Nb(OEt)5 adsorbed on α-cristobalite SiO2(101) with 4.9 single silanols per nm², coverage 0.61 per nm², intact; RPBE-D3//r²SCAN+rVV10 (remark: the same calculation in r2SCAN+rVV10 missed its lab check; counts from the monomer, though the vapour can be largely dimers); energy of adsorption, negative when adsorption is favorable: -1.15 eV
atomic O adsorbed on hydroxylated α-Al2O3(0001), with 15.3 bridging OH per nm², coverage 0.73 per nm²; HSE06-D3//r²SCAN+rVV10 (remark: not checked against measurements); energy of adsorption, negative when adsorption is favorable: -1.00 eV; adsorption energy using one-half the total energy of free O2 as the zero: 1.71 eV
SiMe3(NMe2) adsorbed on Si(100)-(2×1), with one Cl on each dimer atom, coverage 0.85 per nm², intact; HSE06-D3//r²SCAN+rVV10 (remark: not checked against measurements); energy of adsorption, negative when adsorption is favorable: -0.49 eV
SiI3OCH(CH3)2(ads) on Si-terminated TiSi2(111), C54 phase; optB88-vdW//rev-vdW-DF2 (remark: the same calculation in rev-vdW-DF2 missed its lab check); E_ad (negative = bound): -0.96 eV; formation energy with gas-phase CH4, H2O, SiH4, HI and H2 molecules as reference: -1.94 eV
AlH3(N(CH3)3) adsorbed on Mo(110) precovered with 5.3 Br per nm², 1.12 nm² cell; rev-vdW-DF2 (remark: this method missed its lab check on clean surfaces; the layer rearranges into a higher form than its reference, and a lower one may exist; it may split as it lands); E_ad (negative = bound): -2.87 eV
RuO3 on O-precovered Ru(0001) (9.8 O/nm²), 1.02 nm² cell; RPBE//rev-vdW-DF2 (remark: the same calculation in rev-vdW-DF2 missed its lab check on clean surfaces); E_ad (negative = bound): -1.64 eV; E_ads − E_ads(clean surface), positive if weaker: 1.92 eV
SiMe3(NMe2) adsorbed on amorphous InGaZnO4 with 6.9 OH per nm², coverage 0.86 per nm², intact; ωB97M-V//r²SCAN+rVV10 (remark: not checked against measurements; one small patch, and a learned potential made the glass; the surface is metastable, as it has a lower form); energy of adsorption, negative when adsorption is favorable: -1.00 eV
RuO4 adsorbate on dimerized Si0.5Ge0.5(100), 2×1 reconstruction, every dimer atom carrying exactly one Cl, coverage 0.82 per nm², intact; HSE06-D3//r²SCAN+rVV10 (remark: not checked against measurements; one random arrangement of the alloy; at best metastable, as a reacted form is lower in r2SCAN+rVV10; a bond of the surface opens); energy of adsorption, negative when adsorption is favorable: -2.65 eV